Calculated properties

The (11-20) surface of BaMgCu2 (R-3m) (6.8 Å film) was studied in r²SCAN+SOC, where its surface formation energy equals 0.7 J/m2. A (11$\bar{2}$0)-oriented surface of rhombohedral Rh$_{2}$Co$_{3}$ (R$\bar{3}$m) (t$_{film}$ = 10.3 Å) was studied in DFT (r2SCAN), where its surface formation energy equals 2.3 J/m2. Within SevenNet-l3i5+D3(BJ) (machine-learned potential), the (100) surface of Sr2Ca2SbBiO (I4mm) (4.8 Å film) is found to have a surface formation energy of 0.7 J/m2. Within HISS, a (0001)-oriented surface of hexagonal Pd$_{2}$Sn$_{3}$ (P6$_{3}$/mmc) (t$_{film}$ = 19.5 Å) (remark: doubtful: it includes the strain energy of another functional's geometry) is found to have a surface formation energy of 1.0 J/m2. A (100)-oriented surface of orthorhombic CaMgGe (Pnma) (t$_{film}$ = 11.1 Å) was studied in hybrid DFT (HSE06), where its surface formation energy equals 0.9 J/m2. Within SevenNet-0 (machine-learned potential), a (010)-oriented surface of orthorhombic Ta$_{2}$Nb$_{3}$Ru (Cmmm) (t$_{film}$ = 6.8 Å) is found to have a surface formation energy of 2.2 J/m2. Within DFT (LDA), a (100)-oriented surface of rhombohedral NaAgF$_{2}$ (R$\bar{3}$m) (t$_{film}$ = 13.6 Å) (remark: doubtful: it includes the strain energy of another functional's geometry) is found to have a surface formation energy of 0.3 J/m2. Within hybrid DFT (HSE06), the (110) surface of Ti3AuAl2 (P4/mmm) (6.0 Å film) (remark: doubtful: it includes the strain energy of another functional's geometry) is found to have a surface formation energy of 1.8 J/m2. A (100)-oriented surface of tetragonal CaZn$_{2}$AlSi (I$\bar{4}$m2) (t$_{film}$ = 6.0 Å) was studied in hybrid DFT (HSE06) (remark: doubtful: it includes the strain energy of another functional's geometry), where its surface formation energy equals 1.0 J/m2. A (11$\bar{2}$0)-oriented surface of rhombohedral ZnGeN$_{2}$ (zinc germanium nitride) (R3m) (t$_{film}$ = 9.6 Å) was studied in DFT-PBEsol, where its surface formation energy equals 1.3 J/m2. Within DFT (LDA), the (11-20) surface of LaTlSeTe (R3m) (8.9 Å film) (remark: doubtful: it includes the strain energy of another functional's geometry) is found to have a surface formation energy of 0.6 J/m2. A (110)-oriented surface of cubic Y$_{2}$CuGa (Fm$\bar{3}$m) (t$_{film}$ = 12.3 Å) was studied in SevenNet-0 (machine-learned potential), where its surface formation energy equals 0.8 J/m2.